Simulation summary

At the rSCAN level, CsPbCl2Br (P4/mmm) shows a volume of 38 Å^3/atom.
According to DFT (PBE), Ga3Al3N5As (Cm) (+1% biaxial strain in the (001) plane) has a volume of 13 Å^3/atom.
At the PBE+D3 level, ordered SnS0.5Se1.5 (P-3m1) (+0.5% isotropic strain within the (0001) plane) shows a strain-induced change in total energy of 0.454 meV atom⁻¹ and a mean biaxial stress (tension positive) of 0.561 GPa.
According to DFT (PBEsol), CuPt-ordered In2AsSb (R3m) has a volume of 31 Å^3/atom.
According to DFT (r2SCAN), Ca7NiPt2O12 (R32) has a magnetic moment of 0.1 μB/atom.
According to DFT (LDA), GdOF (R-3m) has a largest atomic spin magnetic moment of 6.889 μB.
According to DFT (r2SCAN), an atomically thin sheet of TiMo2Se6 has an E_vac − EF of 5.3 eV.
According to PBEsol+D3, an atomically thin sheet of ordered AlTe0.25Se0.5S0.25 (uniaxial strain εyy = +1%, y in-plane and ⊥ shortest lattice vector) (remark: doubtful) has a CBM effective mass of 0.48 m_e.
According to DFT (PBEsol), SrZrI2 (P-3m1) has a volume of 28 Å^3/atom.
According to vdW-DF-C09, In3GaSbBi3 (Pmm2) (under uniaxial strain of -0.5% in the [100] direction) has a computed energy gap of 0.0 eV.
According to PBE+U, In2CrF5 (Cmcm) has a formation enthalpy of -2.5 eV/atom.
At the DFT (LDA) level, LiScZr2O6 (C2/m) shows a formation enthalpy of -3.5 eV/atom.
At the DFT (PBEsol) level, ilmenite-type ZnGeO3 (R-3) (pressurized to 1.5 GPa) shows a mh* (harmonic average over directions) of 2.161 m_e.
According to DFT (PBEsol), ordered Mg0.2Zn0.8S (R3m) (under uniaxial strain of -3.6% in the [11-20] direction) has a computed minimum direct band gap of 2.055 eV.
At the DFT (PBE) level, CuCd2GaS4 (I-42m) shows a frequency of the lowest Γ-point optical mode (negative values denote imaginary frequencies) of 63.27 cm^-1.
According to DFT (LDA), an atomically thin sheet of SbGaSe2Te (biaxially strained in plane by +1%) (remark: doubtful: the gap is so narrow that the bands may be crossed or inverted) has a computed energy gap of 0.0 eV.